formula  symmetry  case  functional  remark  result
cubic boron nitride  -  N vacancy paired with a C dopant on a B site, charge +1, spin 1/2, about C3v symmetry, nucleus: B with 3 N at 1.52 to 1.54 Å, 2.75 Å from the atom with the most spin, mean of 3 alike  HSE06 hybrid DFT  -  quadrupole coupling eQVzz/h of ¹¹B 1.84 MHz; field-gradient asymmetry η 0.17; net spin on the atom (in its Voronoi cell) 0.071 electrons; net s spin on the atom (in its PAW sphere) 0.007 electrons; net p spin on the atom (in its PAW sphere) 0.031 electrons
a free-standing (001) film of 6 cation layers cut from monoclinic (P21/c) ZrO2  -  2×1 cell, bare, doped with 1 Ge for Zr per 54 Å² cell, dopants in the outermost cation layer  r2SCAN on r2SCAN+rVV10 geometries  the same calculation in r2SCAN+rVV10 missed its lab check; the doped film is only metastable with the dopants in the middle  segregation energy from the film's middle (negative if favorable) -1.122 eV per Ge
interstitial C near the interface of Al2O3 on 4H-SiC(0001)  -  1.7 Å into the amorphous Al2O3 from interface 2, the C face, (000-1), of 4H-SiC against Al2O3, bonded to 1 Al + 2 O at charge 0, bonded to 2 Al + 1 O at charge -4  HISS  one site in one model; one charge is only metastable; the glass itself may hold the carrier; includes a wider rearrangement of the stack; involves a charge that breaks a bond of the interface's own; the defect moves or rebonds away from this site; not converged with the cell's size; the same calculation in HSE06 missed its lab check  transition level above valence band of 4H-SiC (-2/-3) 3.72 eV
WS2 (tungsten disulfide)  P63/mmc, No. 194  2H polytype, in tension along [10-10], other stresses relaxed  r2SCAN+rVV10  not checked against measurements  engineering tensile strain at the peak stress 25 %
rock salt Al0.75Sc0.25N with As on 8.33% of the anion sites  -  stress-free, one quasi-random Al36Sc12N44As4 cell  r2SCAN+rVV10  not checked against measurements  lattice constant a 4.332 Å
a-In–Ga–Zn–O with cation ratio In:Ga:Zn = 2:3:1  -  Ga atom (bonded to 5 O; to 4 O without the defect; 2.44 Å from the defect) at interstitial H (charge -1; as a hydroxyl; nearest metals Ga at 2.4 Å, Zn at 2.6 Å, In at 2.8 Å, Ga at 3.0 Å and Ga at 3.1 Å)  r2SCAN meta-GGA  such values missed their lab check; a learned potential made the glass; metals trap two of the electrons, and in HSE06 such forms are almost never as stable as charge +1; includes a lasting rearrangement of the glass; the sign means little, as η is near 1  quadrupole coupling C_Q of ⁷¹Ga 26.1 MHz; field-gradient asymmetry η 0.92
a-In–Ga–Zn–O with cation ratio In:Ga:Zn = 1:2:1  -  In atom (bonded to 5 O at 2.05 to 2.54 Å), defect-free, quenched sample 7  r2SCAN meta-GGA  such values missed their lab check, which had only other elements; a learned potential made the glass  quadrupole coupling C_Q of ¹¹⁵In -332 MHz; field-gradient asymmetry η 0.82
reaction of OH⁻ with SiF3-CH2F in water that breaks the Si-C bond (cluster model of an as-made or post-plasma low-k film)  -  3 further explicit waters, etchant at 1 mol/L, associative path  ωB97M-V/SMD//B3LYP-D4  this method missed its lab check; no saddle was found, so a constrained structure stands in for it  electronic energy of the first transition state relative to the separated reactants (Si-O forms and H transfer) -22.3 kJ/mol
a-In–Ga–Zn–O with cation ratio In:Ga:Zn = 1:4:1  -  O atom (bonded to 3 Ga; 3.14 Å from the defect) at interstitial H (charge -1; as H on metal; nearest metals Zn at 1.8 Å, In at 1.9 Å, Ga at 2.9 Å, Zn at 2.9 Å and In at 3.1 Å)  HSE06 on r2SCAN geometries  such values missed their lab check; a learned potential made the glass; usually not the lowest form at this charge  quadrupole coupling C_Q of ¹⁷O 4.36 MHz
short-circuited TiN(111)/Pca2_1-ZrO2(001)/TiN(111) heterostructure with each electrode terminated by its Ti plane  -  8 cation planes thick, rock-salt TiN strained to fit the film, abrupt single-domain model, polarization counted from cubic fluorite, with 1/2 N added for each outermost cation at its top interface, polarized away from the top interface  HSE06 band edges on the r2SCAN+rVV10 line-up  this method missed its lab check; a band edge is near the Fermi level in r2SCAN+rVV10, so carriers may spill into the film; electrons in the film probably pin an interface's barrier  electron barrier (interface that the polarization points away from) 1.34 eV; electron barrier (interface that the polarization points toward) 0.66 eV; hole barrier (interface that the polarization points away from) 4.23 eV; hole barrier (interface that the polarization points toward) 4.90 eV
the intermediate in the aqueous cleavage of the Ge-Ge bond of GeH3-GeH3 (a cluster model of germanium) by water (helped by NH3)  -  3 further explicit waters, etchant at 1 mol/L, direct path with no adduct; at this point: with the bond broken and a new group on the center  B3LYP-D4/C-PCM  -  Ge-Ge distance (bond to the leaving group) 4.501 Å; Ge-O distance (new bond) 1.832 Å; angle between the new bond and the bond to the leaving group 41 degrees
Te-doped AlP (F-43m, 3.8×10²⁰ cm⁻³, 1.56% of P sites substituted)  -  periodic array of neutral dopants, at the undoped r2SCAN lattice, no spin-orbit coupling  TASK on r2SCAN geometries  not checked against measurements  Fermi level above the conduction band edge (undoped host with as many electrons in rigid bands) 0.245 eV; density of states at the Fermi level (undoped host with as many electrons in rigid bands) 2.5e+21 per eV per cm³
a shorted capacitor of polar (Pca21) Hf0.5Zr0.5O2 (001) between Ag(110) electrodes  -  8 cation planes thick, ordered alloy, fcc Ag strained to fit the film, abrupt single-domain model, polarization counted from cubic fluorite  TASK on r2SCAN+rVV10 geometries  the same calculation in r2SCAN+rVV10 missed its lab check; the electrode is strained by up to 6.8%; an electrode reconstructed; includes any change in the interface's bonding  change in the electron barrier on polarization switching (pointing away from the electrode minus toward it) 0.51 eV
lone W ad-atom directly on RuAl(110), with no layer in between  -  unreacted with the surface  GGA-PBEsol  the same calculation in r2SCAN+rVV10 missed its lab check  binding energy against the free atom (positive if bound) 7.19 eV
aqueous [TiCl(OH)2(H2O)3]  -  octahedral, doublet  ωB97M-V/SMD//B3LYP-D4 with no outer waters  -  HOMO energy -7.733 eV; LUMO energy (may be a diffuse state) 0.526 eV; continuum solvation energy -173.8 kJ/mol; dipole moment 10.17 D
free-standing (-111) slab of monoclinic (P21/c) Hf0.5Zr0.5O2 with 6 cation layers  -  Hf and Zr in alternate planes, bare, doped with 2 Y for Hf and 1 O vacancy per 44 Å² cell, dopants in the middle layers  r2SCAN+rVV10  not checked against measurements  mean change on doping in the bond vectors of cation layer 1 (counted from the surface, mean of both faces) 0.09 Å; mean change on doping in the bond vectors of cation layer 2 (counted from the surface, mean of both faces) 0.13 Å; mean change on doping in the bond vectors of cation layer 3 (counted from the surface, mean of both faces) 0.27 Å